aluminum- and cerium-doped HfO2 in the nonpolar Pbcn o-phase (12.5% and 6.25% of cation sites, respectively) with a compensating oxygen deficiency of 3.12% of the O sites, fully relaxed Hf26Al4Ce2O62 supercell, one special quasi-random structure by PBEsol (remark: not checked against measurements) → relative energy with respect to the ferroelectric Pca2_1 phase 45.1 meV per formula unit
vacancy-compensated Be-doped ZrO2 in the antipolar Pbca structure, 9.38% Be on cation sites, 4.69% V_O on O sites, fully relaxed Zr29Be3O61 supercell, one special quasi-random structure by PBEsol (remark: not checked against measurements; a more distorted form of the stress-free polar phase is lower) → relative energy with respect to the ferroelectric Pca2_1 phase -18.6 meV per formula unit
vacancy-compensated Sb-doped Hf0.5Zr0.5O2 in the antipolar Pbca structure, 18.8% Sb on cation sites, 4.69% V_O on O sites, fully relaxed Hf13Zr13Sb6O61 supercell, one special quasi-random structure by PBEsol (remark: not checked against measurements; the antipolar phase is strongly distorted) → relative energy with respect to the ferroelectric Pca2_1 phase 12.5 meV per formula unit
vacancy-compensated Nd-doped HfO2 in the antipolar Pbca structure, 18.8% Nd on cation sites, 4.69% V_O on O sites, fully relaxed Hf26Nd6O61 supercell, one special quasi-random structure by r²SCAN+rVV10 (remark: not checked against measurements; the polar phase is strongly distorted; the antipolar phase is strongly distorted) → relative energy with respect to the ferroelectric Pca2_1 phase 0.1 meV per formula unit
ZrO2 with the monoclinic P21/c structure and dual cation substitution by Lu (6.25%) and Ta (6.25%), fully relaxed Zr28Lu2Ta2O64 supercell, one special quasi-random structure by HSE06 on r²SCAN+rVV10 geometries (remark: not checked against measurements) → relative energy with respect to the ferroelectric Pca2_1 phase -58.1 meV per formula unit
Ti-substituted Hf0.5Zr0.5O2 (monoclinic, P21/c) with a Ti cation fraction of 3.12%, fully relaxed Zr16Hf15TiO64 supercell, one special quasi-random structure by r²SCAN+rVV10 (remark: not checked against measurements) → relative energy with respect to the ferroelectric Pca2_1 phase -40.2 meV per formula unit
Zr-doped t-HfO2 (P42/nmc, 25% Zr on cation sites), fully relaxed Hf24Zr8O64 supercell, one special quasi-random structure by PBEsol (remark: the same calculation in r2SCAN+rVV10 missed its lab check) → relative energy with respect to the ferroelectric Pca2_1 phase 62.9 meV per formula unit
Lu/Nb co-doped tetragonal ZrO2 (P42/nmc) with 3.12% Lu and 3.12% Nb on the cation sites, fully relaxed Zr30LuNbO64 supercell, one special quasi-random structure by r²SCAN+rVV10 (remark: this method missed its lab check) → relative energy with respect to the ferroelectric Pca2_1 phase 22.6 meV per formula unit
antipolar orthorhombic Pbca HfO2 with a cerium cation fraction of 12.5%, fully relaxed Hf28Ce4O64 supercell, one special quasi-random structure by r²SCAN+rVV10 (remark: not checked against measurements) → relative energy with respect to the ferroelectric Pca2_1 phase -9.1 meV per formula unit
vacancy-compensated Al-doped HfO2 in the antipolar Pbca structure, 18.8% Al on cation sites, 4.69% V_O on O sites, fully relaxed Hf26Al6O61 supercell, one special quasi-random structure by HSE06 on r²SCAN+rVV10 geometries (remark: not checked against measurements; the polar phase is strongly distorted) → relative energy with respect to the ferroelectric Pca2_1 phase -7.7 meV per formula unit
P42/nmc Hf0.5Zr0.5O2 containing 3.12 cation% Ga, 3.12 cation% Sc and compensating vacancies on 1.56% of O sites, fully relaxed Hf15Zr15GaScO63 supercell, one special quasi-random structure by PBEsol (remark: the same calculation in r2SCAN+rVV10 missed its lab check) → relative energy with respect to the ferroelectric Pca2_1 phase 21.5 meV per formula unit
vacancy-compensated Bi-doped ZrO2 in the antipolar Pbca structure, 12.5% Bi on cation sites, 3.12% V_O on O sites, fully relaxed Zr28Bi4O62 supercell, one special quasi-random structure by PBEsol (remark: not checked against measurements) → relative energy with respect to the ferroelectric Pca2_1 phase 1.0 meV per formula unit
Sc/Ta co-doped orthorhombic Pbcn HfO2 with 12.5% Sc and 12.5% Ta on the cation sites, fully relaxed Hf24Sc4Ta4O64 supercell, one special quasi-random structure by HSE06 on r²SCAN+rVV10 geometries (remark: not checked against measurements) → relative energy with respect to the ferroelectric Pca2_1 phase -33.9 meV per formula unit
P42/nmc ZrO2 containing 6.25 cation% La, 3.12 cation% Ge and compensating vacancies on 1.56% of O sites, fully relaxed Zr29La2GeO63 supercell, one special quasi-random structure by r2SCAN (remark: the same calculation in r2SCAN+rVV10 missed its lab check) → relative energy with respect to the ferroelectric Pca2_1 phase -30.7 meV per formula unit
antipolar orthorhombic Pbca ZrO2 with a carbon cation fraction of 3.12%, fully relaxed Zr31CO64 supercell, one special quasi-random structure by PBEsol (remark: not checked against measurements) → relative energy with respect to the ferroelectric Pca2_1 phase -7.8 meV per formula unit
HfO2:Gd,Ti (antipolar Pbca, Gd = 12.5% of cations, Ti = 6.25% of cations, compensating V_O = 3.12% of O sites), fully relaxed Hf26Gd4Ti2O62 supercell, one special quasi-random structure by r²SCAN+rVV10 (remark: not checked against measurements; the polar phase is strongly distorted) → relative energy with respect to the ferroelectric Pca2_1 phase -14.2 meV per formula unit
t-ZrO2:Bi (P42/nmc) with 18.8% Bi on the cation sublattice and 4.69% charge-compensating V_O on the O sublattice, fully relaxed Zr26Bi6O61 supercell, one special quasi-random structure by PBEsol (remark: the same calculation in r2SCAN+rVV10 missed its lab check; a more distorted form of the stress-free polar phase is lower) → relative energy with respect to the ferroelectric Pca2_1 phase -30.8 meV per formula unit
non-polar orthorhombic (Pbcn) HfO2 with Lu on 3.12% of the cation sites and Ta on 3.12% of the cation sites, stress-free, one quasi-random Hf30LuTaO64 cell by r²SCAN+rVV10 (remark: not checked against measurements) → relative energy with respect to the ferroelectric Pca2_1 phase 62.5 meV per formula unit
charge-compensated Sb-doped Hf0.5Zr0.5O2, space group Pbcn (No. 60), 12.5% cation-site doping, 3.12% of O sites vacant, fully relaxed Hf14Zr14Sb4O62 supercell, one special quasi-random structure by HSE06 on r²SCAN+rVV10 geometries (remark: not checked against measurements) → relative energy with respect to the ferroelectric Pca2_1 phase 10.8 meV per formula unit
monoclinic (P21/c) Hf0.5Zr0.5O2 with V on 6.25% of the cation sites and N on 3.12% of the anion sites, stress-free, one quasi-random Hf15Zr15V2O62N2 cell by r²SCAN+rVV10 (remark: not checked against measurements) → relative energy with respect to the ferroelectric Pca2_1 phase -41.8 meV per formula unit
tetragonal (P42/nmc) ZrO2 with Ca on 3.12% of the cation sites and compensating vacancies on 1.56% of the O sites, stress-free, one quasi-random Zr31CaO63 cell by PBEsol (remark: the same calculation in r2SCAN+rVV10 missed its lab check) → relative energy with respect to the ferroelectric Pca2_1 phase 13.6 meV per formula unit
ZrO2 with the monoclinic P21/c structure and dual cation substitution by Y (6.25%) and Ta (6.25%), fully relaxed Zr28Y2Ta2O64 supercell, one special quasi-random structure by PBEsol (remark: not checked against measurements) → relative energy with respect to the ferroelectric Pca2_1 phase -46.9 meV per formula unit
monoclinic (P21/c) ZrO2 with Sn on 6.25% of the cation sites, stress-free, one quasi-random Zr30Sn2O64 cell by r2SCAN (remark: not checked against measurements) → relative energy with respect to the ferroelectric Pca2_1 phase -45.8 meV per formula unit
Lu/Nb co-doped tetragonal ZrO2 (P42/nmc) with 12.5% Lu and 12.5% Nb on the cation sites, fully relaxed Zr24Lu4Nb4O64 supercell, one special quasi-random structure by PBEsol (remark: the same calculation in r2SCAN+rVV10 missed its lab check) → relative energy with respect to the ferroelectric Pca2_1 phase -3.7 meV per formula unit